| Formula | Symmetry | Theory | Remark | Result |
|---|---|---|---|---|
| UCoGe | Pnma, no. 62 | DFT (r2SCAN) | - | bulk modulus K 105 GPa |
| Li₂₄RuNb₇O₃₂ | R3m, no. 160 | DFT (r2SCAN) | the magnetic order is undecided | maximum local magnetic moment 1.48 μB; magnetisation μ0M 0.06 T; energy of the lowest non-ferromagnetic order relative to the ferromagnetic state 0.0 meV per magnetic atom |
| PdSO₃ | C2/m, no. 12 | G₀W₀@r²SCAN (with r²SCAN's spin-orbit coupling added) | - | calculated smallest direct gap from G0W0 with spin-orbit coupling 2.91 eV; calculated direct QP gap minus fundamental QP gap (G_0W_0, SOC included) 0.35 eV |
| YInO₃ | P6₃cm, no. 185 | r²SCAN+rVV10, without spin-orbit coupling, over all directions | - | electron effective mass 0.41 m_e |